Computed values

[r2SCAN] TlSrO2 in R-3m: density = 8.02 g/cm³, energy above competing phases = 198 meV/atom, cohesive energy = 4.10 eV/atom, states at Fermi level = 0.61 per eV per atom
[HSE06] monoclinic HfTi2O6 in C2/c: magnetic moment = 0.00 μB/atom